Computed values

According to transition-state theory on optB88-vdW//r2SCAN+rVV10, the reaction Hf(NEtMe)4 → Hf(NEtMe)3* + NEtMe* (Hf(NEtMe)4 = tetrakis(ethylmethylamido)hafnium) on bare Ru(0001) surface (supercell area 1.01 nm², p$_{gas}$ = 10 Pa) (remark: r2SCAN+rVV10 missed its lab check on sticking probabilities; crowded by its periodic images; the product can fall back, so it assumes a further step that takes 1 s; with estimated vibrations) has a log10 of the net rate per site in s⁻¹, ignoring competing reactions (150 °C) of -7.2, a log10 of the net rate per site in s⁻¹, ignoring competing reactions (250 °C) of -5.9, a log10 of the net rate per site in s⁻¹, ignoring competing reactions (350 °C) of -5.0 and a log10 of the net rate per site in s⁻¹, ignoring competing reactions (450 °C) of -4.3.
At the transition-state theory on rev-vdW-DF2//r2SCAN+rVV10 level, the reaction [C2H3O2]* + Hf(OiPr)4 → OiPr* + [C2H3O2]Hf(OiPr)3 (Hf(OiPr)4 = tetraisopropoxohafnium) at a full inhibitor layer of acetic acid (bound by AcOH + NH2* → C2H3O2* + NH3; 4.3 per nm²) on NH$_{2}$/NH-terminated amorphous Si$_{3}$N$_{4}$ (4.3 NH$_{2}$/nm², 4.3 NH/nm²) (supercell area 1.16 nm², p$_{gas}$ = 10 Pa) (remark: not checked against measurements; crowded by its periodic images; its edge-sharing tetrahedra may be unusually reactive; one patch of a glass that a learned potential made; the slab has a lower form; with estimated vibrations) shows a log10 of the net rate per site in s⁻¹, ignoring competing reactions (150 °C) of -28.0, a log10 of the net rate per site in s⁻¹, ignoring competing reactions (250 °C) of -24.0 and a log10 of the net rate per site in s⁻¹, ignoring competing reactions (350 °C) of -21.2.
At the transition-state theory on r2SCAN+rVV10 level, the reaction [C5H14NSi]* + AlMe2(OiPr) → Me* + [C5H14NSi]AlMe(OiPr)* (AlMe2(OiPr) = isopropoxodimethylaluminium) at a full inhibitor layer of (dimethylamino)trimethylsilane (bound by SiMe3(NMe2) → SiC5H14N* + ½ H2; 2.0 per nm²) on bare W(110) surface (supercell area 1.48 nm², p$_{gas}$ = 10 Pa) (remark: not checked against measurements; no saddle was found; other bonds change too; the product can fall back, so it assumes a further step that takes 1 s; the products lie above the transition state; with estimated vibrations) shows a log10 of the net rate per site in s⁻¹, ignoring competing reactions (150 °C) of -9.8, a log10 of the net rate per site in s⁻¹, ignoring competing reactions (250 °C) of -11.0 and a log10 of the net rate per site in s⁻¹, ignoring competing reactions (350 °C) of -11.7.
According to transition-state theory on optB88-vdW//r2SCAN+rVV10, the reaction O-H* + Ta(NMe2)5 → O-Ta(NMe2)4* + HNMe2 (Ta(NMe2)5 = pentakis(dimethylamido)tantalum) at a full inhibitor layer of acetic acid (bound by AcOH + OH* → C2H3O2* + H2O; 0.7 per nm²) on SiOCH model surface of methylated a-SiO$_{2}$ (2.8 Si-CH$_{3}$/nm², 1.4 OH/nm²) (supercell area 1.45 nm², p$_{gas}$ = 10 Pa) (remark: not checked against measurements; one patch of a glass that a learned potential made; the slab may have a lower form; with estimated vibrations) has a log10 of the net rate per site in s⁻¹, ignoring competing reactions (150 °C) of -1.5, a log10 of the net rate per site in s⁻¹, ignoring competing reactions (250 °C) of -1.6 and a log10 of the net rate per site in s⁻¹, ignoring competing reactions (350 °C) of -1.7.